Calculated properties

compound	space group	method	magnetic moment [μB per atom]
VS	C2/m	r²SCAN+rVV10	0.00
Sn2In3Cu3Pt2Zr5	C2	r²SCAN+rVV10	0.00